formula; case; functional; remark; domain wall formation energy per unit area [mJ/m²]
the 180° domain wall on (100) in polar orthorhombic (Pca21) Hf0.5Zr0.5O2; with the tetragonal pattern kept and the polar layers shifted by half a cell, cations ordered in planes that alternate along c; r2SCAN; "not checked against measurements; the functionals may have ended in unlike forms of the wall"; 374.8